r2SCAN gives Y₂CoTi₂N₅ (Cm, monoclinic) a net magnetization of 0.0 Bohr magnetons per atom.
r2SCAN predicts that Al₁₇O₂₁N₃ (P1, triclinic) has a compression modulus of 223 GPa.
r2SCAN predicts that Th₃TlC (Pm3̄m, cubic) has an average volume per atom of 26 A^3/atom.
PBEsol gives Ca₄MgPdSi₂ (I4/mcm, tetragonal) a compression modulus of 51 GPa.
HSE06 gives Gd₂Zr₂O₇ pyrochlore a theoretical Eg^dir of 4.71 eV.
r2SCAN+rVV10 predicts that ZnSeF₆ (P1̄, triclinic) has a density ρ of 3.68 g/cm^3, an energy relative to competing phases of 47 meV/atom and an atomisation energy per atom of 3.29 eV atom⁻¹.
r2SCAN+U gives Ba₃V₂O₇ (I4/mmm, tetragonal) a density ρ of 6.17 g/cm^3 and an energy relative to competing phases of 52 meV/atom.
r2SCAN gives the (100) face of TiCu₂Au (Pmmn, orthorhombic) an electron work function of 4.6 eV.